Simulation summary

According to GGA-PBEsol, a (100)-oriented surface of RuIr₆ intermetallic (C2/m) (4.2-Å-thick slab) has a density of states within about 0.2 eV of the Fermi level of 1.680 states/eV per atom. At the HSE03 level, a two-dimensional crystal of BiSbSnTe₄ (R3m) (layer number N = 1) (remark: doubtful) shows an ionization energy of 5.2 eV.